First-principles data

* TiO2 crystallized in the anatase phase, no external stress: DFT (PBEsol) (remark: the same calculation in r2SCAN+rVV10 missed its lab check; these methods wrongly put other TiO2 phases below rutile) ΔE_tot w.r.t. the rutile-type phase -62.8 meV per formula unit
* amorphous InGaZnO4, In atom (bonded to 5 O; 3.47 Å from the defect) at interstitial H (charge -1; as H on metal; nearest metals Ga at 1.6 Å, Ga at 2.1 Å, Zn at 3.3 Å, In at 3.3 Å and Ga at 3.3 Å): DFT (r2SCAN) (remark: not checked against measurements; a learned potential made the glass; usually not the lowest form at this charge; without the cell's charged background, about 0.2 eV higher per unit of positive charge; with the core hole its sign may differ) In 1s BE shift (initial state only) vs. mean In BE of the defect-free film -0.34 eV, initial-state indium 1s core-electron binding energy minus that of the same atom without the defect -0.27 eV
* monoclinic HfO2, bromine substituting for oxygen (Br_O), O site, CN = 3 (Hf), d_avg = 2.08 Å, M = 1 μB (q = +2), 0 μB (q = +1): DFT (r2SCAN) (remark: it has rearranged away from the named sites; one charge is never the lowest (negative U); from an extrapolated curve; such barriers missed their lab check, and real ones can be far lower) classical barrier for electron capture at charge state +2 (configuration-coordinate diagram) 1.93 eV
* YF3(010), reaction Y* + 3 F* + 2 Hhfac(g) → Y vacancy + YF(hfac)2(g) + 2 HF(g) at a top Y atom (originally bonded to 8 F), 1.66 nm² cell: RPBE//r2SCAN+rVV10 (remark: r2SCAN+rVV10 missed its lab check on which materials etch) energy change of the overall reaction per etched atom 2.61 eV
* *SiBr3I → *SiBr2I + *Br on t-WSi2(112) (tetragonal phase, Si-terminated): optB88-vdW//rev-vdW-DF2 (remark: the same calculation in rev-vdW-DF2 missed its lab check; the barrier may be far too high, as the path may not begin at the reactant's lowest pose; the saddle is mainly another motion than the bond's breaking) apparent activation barrier, referenced to the gas-phase reactant -0.52 eV
* pristine (100) surface of TiN, reaction Et2S → C2H5S* + C2H5* (Et2S = diethyl sulfide), 1.16 nm² surface unit cell: rev-vdW-DF2//r2SCAN+rVV10 (remark: r2SCAN+rVV10 missed its lab check on barriers) ΔE‡ (from the adsorbed state) 1.16 eV, ΔE‡ relative to the separated reactants 0.22 eV
* the reaction SiFCH3* → SiCH3* + F* on Si-terminated NiSi2(111): r2SCAN+rVV10//rev-vdW-DF2 (remark: the same calculation in rev-vdW-DF2 missed its lab check) forward barrier Ea,fwd, referenced to the adsorbed reactant 0.49 eV
* amorphous In-Ga-Zn-O (In:Ga:Zn = 5:1:3), Zn atom (bonded to 5 O at 1.98 to 2.30 Å), pristine structure from quench run 1: r2SCAN with semicore states (remark: such values missed their lab check; a learned potential made the glass) C_Q(⁶⁷Zn) 18.3 MHz
* the reaction CH3CCH3* → CH3CCH2* + H* on W(110): RPBE//rev-vdW-DF2 forward barrier Ea,fwd, referenced to the adsorbed reactant 0.03 eV
* proton sitting on O at the 180° domain wall parallel to (100) in the polar orthorhombic Pca2₁ phase of HfO2, with the tetragonal pattern reversed and the polar layers in register, charge +1, defect at (0.25, 0.75, 0.25) of the non-polar parent's cell, 3-fold O site, one defect per 51 Å² of wall: LDA on r2SCAN+rVV10 geometries (remark: not checked against measurements; uncorrected for its images' field, which can attract the wall) binding energy between defect and domain wall, Eb > 0 for attraction 0.346 eV, magnitude of ΔE between the domains on either side of the wall 0.001 eV
* substrate-free Hf0.5Zr0.5O2 film with a thickness of 8 cation layers, cut parallel to the (011) plane of the polar Pca21 crystal, P ∥ c, alternating Hf/Zr planes, 1×2 cell, 3 OH⁻ (+ face) and 3 H⁺ (− face) adsorbed per 75 Å²: PBEsol on r2SCAN+rVV10 geometries (remark: not checked against measurements) energy of the uncleaved crystal above the bulk monoclinic phase (space group P21/c) 55.2 meV per cation
* reaction Ru(acac)* + H* → Ru* + Hacac* on Ru(10-11), Hacac: acetylacetone (enol), acac: acetylacetonate: optB88-vdW//rev-vdW-DF2 (remark: this method puts whole depositions too far uphill; close to its periodic image, so may depend on the cell's size) surface reaction energy ΔE, each adsorbate in its own cell 0.61 eV
* α-cristobalite SiO2(101) with 4.9 single silanols per nm², gain peak (mostly the bend of CH bonded to two C and Ru; the lower in wavenumber of 2 such) in the infrared difference spectrum (after less before, reacting groups only, field normal to the surface, 20 cm-1 line width) of the step O-H* + Ru(EtCp)(dmpd) → O-Ru(EtCp)* + Hdmpd (dmpd = 2,4-dimethylpentadienyl), 1.6 nm² cell: r2SCAN+rVV10 (remark: not checked against measurements; the product may have lower forms) IR band strength gained per cell, quoted for a single line with the same peak height 2.9 km/mol
* aqueous half-reaction [Ni(OH)3(H2O)3] + H⁺ + e⁻ ⇌ [Ni(OH)2(H2O)4]: ωB97M-V/C-PCM//B3LYP-D4 with no outer waters (remark: the same calculation in ωB97M-V/SMD missed its lab check) E°_red (vs. SHE) 1.82 V
* Al(CH3) adsorbed on Al/Ir-terminated IrAl(110), 1.02 nm² surface supercell: RPBE//rev-vdW-DF2 (remark: not checked against measurements) mean reaction energy per adsorbate for forming the adlayer from Al(s), CH4(g) and H2(g), at 8.8 nm⁻² -0.07 eV, mean reaction energy per adsorbate for forming the adlayer from Al(s), CH4(g) and H2(g), at 9.8 nm⁻² 0.21 eV
* clean molybdenum (110) surface, ordered monolayer of the carboxylic acid C9H18O2 (R-COOH → RCOO* + ½ H2, R = octyl), surface density 4.77 molecules per nm², 1 in each cell: r2SCAN+rVV10 on rev-vdW-DF2 geometries (remark: this kind of calculation missed its lab check; such changes were mostly too negative; a carboxylate has bent over, and binds through its carbon too) overlayer-induced change in work function ΔW -0.94 eV
* aqueous-phase scission of the silicon–tin bond in SiH2(OH)-SnH3 (a molecular model for SiGeSn) by the HF2⁻ ion, extra explicit H2O: 3, etchant: 1 mol/L, pathway: direct, no adduct: ωB97M-V/C-PCM//B3LYP-D4 (remark: this method missed its lab check) G(reactant complex) − G(separated reactants) at 25 °C 21.5 kJ mol⁻¹, Gibbs energy of the first transition state relative to the separated reactants (Si-F forms, Si-Sn breaks and 2 H transfers, 25 °C) 59.9 kJ/mol, Gibbs energy of the first intermediate relative to the separated reactants (with the bond broken and a new group on the center, 25 °C) -13.9 kJ/mol, Gibbs free energy of TS2 (Si–F bond formation with H transfer) relative to the separated reactants at 25 °C 8.8 kJ mol⁻¹, ΔG of the second intermediate vs. separated reactants (bond broken, new group bound to the center, 25 °C) -8.0 kJ mol⁻¹, ΔG(isolated reactants → IM3) at 25 °C (bond broken and new group on the center in IM3) -27.5 kJ mol⁻¹
* bixbyite In2O3, carbon substituting for oxygen (C_O), q = -1, 1 unpaired spin: DFT (PBEsol) nearest-neighbor C–In distance 2.12 angstrom, bond-stretching force constant k between C and its nearest In neighbor 10.4 eV/Å², C–In distance to the 2nd nearest In atom 2.16 angstrom, bond-stretching force constant between carbon and its 2nd closest indium atom 9.1 eV/Å², C–In distance (3rd nearest In atom) 2.17 angstrom, C–In stretching force constant for the 3rd nearest In atom 8.1 eV/Å²
* 7 at.% F-doped silica glass (SiOF) modeled as Si36F8O68, reaction Si-O + H2 → Si-H + H-O of one molecule with one Si-O bond, single bond of length 1.62 Å chosen for a low saddle-point energy, nearest neighbours 1 F and 3 O for the attacked Si and 2 Si for the leaving O, angle at the latter 122°: rev-vdW-DF2 on r2SCAN+rVV10 geometries (remark: not checked against measurements; the glass is a bond-switching model) pre-reaction complex (PRC) formation energy from the free gas molecule and the empty glass host -0.07 eV
* elementary step *SiCl2OC(CH3)(CHC(CH3)(O)) → *acac + *SiCl2 over CoSi2(111) (Si-terminated), acac: acetylacetonate: RPBE//rev-vdW-DF2 (remark: not checked against measurements) surface reaction energy ΔE, each adsorbate in its own cell -0.04 eV
* Si(100)-(2×1), with one H on each dimer atom, surface Si atom (bonded to 3 Si, and to O of the adsorbate; 2.6 Å below the adsorbate-free surface's top heavy atom; one of 3 alike) beside reacted RuO4 (split into O2Ru (on Si) and 2 × O (on Si)), coverage 0.85 per nm²: r2SCAN ΔSCF on r2SCAN+rVV10 geometries (remark: its lab check passed, but had no case like this; other products may be lower) Si 2p3/2 XPS binding energy referred to the vacuum level of the surface before adsorption and calibrated to a single measured peak 104.56 eV, XPS chemical shift of Si 2p3/2 from the substrate component 0.71 eV, initial-state part of BE(Si 2p3/2) − BE(substrate Si 2p3/2) 0.48 eV, ΔBE_final(Si 2p3/2) vs. substrate peak 0.23 eV
* As_Si defect 4.9 Å beneath the Ni/Si-terminated (111) surface of NiSi, shortest axis b, longest axis c: rev-vdW-DF2 (remark: this method missed its lab check on pure metals) E_form(As_Si) with respect to AsH3(g) − 3/2 H2(g) and solid Si -0.14 eV
* ligand-dissociation step Ir(cyclo[CCH2CH2CHCHCH2CH2CH])* ⟶ Ir* + cyclo[CCH2CH2CHCHCH2CH2CH]* at the Ir(211) surface: harmonic transition-state theory on rev-vdW-DF2 (remark: this method missed its lab check on barriers; a much lower path may exist) log₁₀ of the forward rate constant kf (s⁻¹) at 200 °C -4.9, log₁₀ of the forward rate constant kf (s⁻¹) at 300 °C -1.6, log₁₀ of the forward rate constant kf (s⁻¹) at 400 °C 0.8, lg(k_rev/s⁻¹) at 300 °C, site-normalised, unit coverages 1.1
* supported Au_2 cluster on a single layer of WS2, lowest-lying isomer found, unreacted with the support: rev-vdW-DF2 (remark: the same calculation in r2SCAN+rVV10 missed its lab check; a cluster changed between flat and heaped in this method) binding energy per atom relative to isolated adatoms (positive = bound) 1.00 eV, energy cost of splitting off one atom as an isolated adatom 2.00 eV, per-atom energy with the bulk metal as zero 1.55 eV, average energy per atom needed to remove all atoms of the cluster from the surface to vacuum as free atoms 1.82 eV